Simulation summary

SrWS4 (I41/a, tetragonal)
functional: PBE0+SOC
lowest optical phonon at the zone centre (negative if imaginary): 32.38 cm⁻¹